Calculated properties

hexagonal C2Hf4SZn (space group P-6m2)
functional: r2SCAN
volume: 16 Å³/atom

rhombohedral Ni3RhTa2 (space group R-3m)
functional: r2SCAN
volume: 13 Å³/atom

tetragonal ordered Cd0.5Zn0.5Se (space group P-4m2), +1% isotropic strain within the (001) plane
functional: r2SCAN
volume: 26 Å³/atom

SmAs2O4Br (space group P4/mmm)
functional: HSE06
volume: 15 Å³/atom

RhAl3 (space group Pm-3n)
functional: PET-OMAD-S (machine-learned potential)
volume: 14 Å³/atom

monoclinic Cd2Hg2Se5Zn (space group Cm)
functional: vdW-DF2
volume: 32 Å³/atom

tetragonal Al3As5B2 (space group I-4m2)
functional: PET-OMat-S (machine-learned potential)
volume: 19 Å³/atom

LiAg3TiSe3S (space group R3m)
functional: PBEsol
volume: 24 Å³/atom

monoclinic Au2Cu3Sn (space group C2/m), -2% isotropic strain within the (010) plane
functional: r2SCAN
volume: 16 Å³/atom

tetragonal CoPdSi (space group P4/nmm)
functional: PET-OMat-S (machine-learned potential)
volume: 13 Å³/atom

orthorhombic AuCsF4Rb2 (space group Imm2)
functional: PBE0
volume: 23 Å³/atom

HgZn3Te4 (space group P3m1)
functional: PET-OMAD-S (machine-learned potential)
volume: 30 Å³/atom

monoclinic Bi3La3LuSb3Y2 (space group Cm)
functional: PET-OMAD-S (machine-learned potential)
volume: 32 Å³/atom

orthorhombic CoTa (space group Cmcm)
functional: HSE06
volume: 14 Å³/atom

Hg8S3SeTe4 (space group P3m1)
functional: PBEsol
volume: 30 Å³/atom

orthorhombic Pd5V (space group Cmmm)
functional: r2SCAN
volume: 15 Å³/atom

orthorhombic AlNbO4 (space group P21212)
functional: LDA
volume: 10 Å³/atom

monoclinic Cd3GaIn2P3Se3 (space group Cm), -0.8% isotropic strain within the (010) plane
functional: HSE06
volume: 26 Å³/atom

monoclinic CsInSe2 (space group C2/c)
functional: LDA
volume: 34 Å³/atom

NaSrScF6 (space group P312)
functional: r2SCAN
volume: 15 Å³/atom

trigonal Hf2Se4TaTe2 (space group P3m1), uniaxial strain ε = +0.5% along [1-100]
functional: r2SCAN+D3(BJ)-ATM
volume: 26 Å³/atom

orthorhombic SeSn2 (space group Cmcm), at 2 GPa
functional: LDA
volume: 29 Å³/atom

orthorhombic BaBr3Cs (space group Pnma)
functional: PET-OMat-S (machine-learned potential)
volume: 44 Å³/atom

CaMg2Pd2 (space group I4/mmm)
functional: PET-OMat-S (machine-learned potential)
volume: 21 Å³/atom